Calculated properties

* MgZr5Ru6 (space group P-3m1), (01-14) surface: r2SCAN surface formation energy 2.36 J/m^2
* AgAl3As2Te2 (space group Cm), (001) surface: r2SCAN surface formation energy 0.43 J/m^2
* MgSnN2 (magnesium tin nitride) (space group Pna2_1), (120) surface: r2SCAN+rVV10 surface formation energy 1.92 J/m^2
* chalcopyrite magnesium silicon arsenide (space group I-42d), (102) surface: r2SCAN surface formation energy 0.75 J/m^2
* BaFe2As2 (barium iron arsenide) (space group I4/mmm), (105) surface: r2SCAN surface formation energy 0.75 J/m^2
* orthorhombic perovskite PbRuO3 (space group Pnma), (001) surface: r2SCAN surface formation energy 0.90 J/m^2
* Heusler AgAuZn2, (100) surface: r2SCAN surface formation energy 1.00 J/m^2
* RbLa2Ti2TaO10 (space group P4mm), (001) surface: r2SCAN surface formation energy 0.31 J/m^2
* Ti3Al2O (space group P4_132), (520) surface: r2SCAN surface formation energy 2.13 J/m^2
* CaCu3Mn2Ru2O12 (space group C2/m), (110) surface: r2SCAN surface formation energy 1.44 J/m^2
* Ta2Si (ditantalum silicide) (space group Pnma), (001) surface: r2SCAN surface formation energy 2.64 J/m^2
* BaAg6Ge2 (space group P4/mmm), (001) surface: r2SCAN+rVV10 surface formation energy 1.02 J/m^2
* antiperovskite Ca3BiN (space group Pm-3m), (100) surface: r2SCAN (remark: may be polar) surface formation energy 0.99 J/m^2
* γ-MoNi3, (011) surface, no spin: r2SCAN surface formation energy 2.76 J/m^2
* BeGeN2 (space group Pna21), (100) surface: r2SCAN+U surface formation energy 2.19 J/m^2
* Sc3AlSi2 (space group Cmcm), (103) surface: r2SCAN surface formation energy 1.37 J/m^2